DFT results

According to transition-state theory on CCSD(T)//PBE0-D3(BJ) with Lindemann falloff, the gas-phase reaction Al(N(CH3)2)(C2H5)2 → AlH(N(CH3)2)(C2H5) + C2H4 (remark: the same calculation in ωB97M-V missed its lab check on main-group rates) has a log10 k (s⁻¹) at 300 °C in 100 Pa N2 of -2.4.
According to transition-state theory on r²SCAN+rVV10, the reaction Si-O + H2O → Si-OH + H-O of one molecule with one Si-O bond in glassy SiO_x at x = 1.75 (Si40O70 structural model) (for one representative 1.62 Å Si–O bond, attacked Si coordinated by 4 O, leaving O by 2 Si, Si–O–Si angle 125°) (remark: not checked against measurements; the glass is a bond-switching model; may be several orders of magnitude too high; the highest of 2 saddles; no tunnelling or back reaction) has a log10 of the first-order rate constant in s⁻¹ at 25 °C for a molecule adjacent to the bond of -15.0 and a log10 of the rate in s⁻¹, normalized per bond, at the equilibrium gas loading for 1 bar and 25 °C of -15.1.
According to transition-state theory on CCSD(T)//PBE0-D3(BJ) with Lindemann falloff, the gas-phase reaction NH2CH2CH2NH2 → CH2CHNH2 + NH3 (remark: the same calculation in ωB97M-V missed its lab check on main-group rates) has a log10 k (s⁻¹) at 300 °C in 100 Pa N2 of -14.3.
At the transition-state theory on r²SCAN+rVV10 level, the reaction Si-O + HF → Si-F + H-O of one molecule with one Si-O bond in fluorinated silicate glass (SiOF) containing 7 at.% F (Si36F8O68 cell) (one site chosen for a low-lying TS, d(Si–O) = 1.63 Å, ∠Si–O–Si = 132°, 4 O on the attacked Si, 2 Si on the leaving O) (remark: not checked against measurements; the glass is a bond-switching model; may be several orders of magnitude too high; the highest of 2 saddles; no tunnelling or back reaction) shows a log10 of the first-order rate constant in s⁻¹ at 25 °C for a molecule adjacent to the bond of -5.3 and a log10 of the rate in s⁻¹, normalized per bond, at the equilibrium gas loading for 1 bar and 25 °C of -5.4.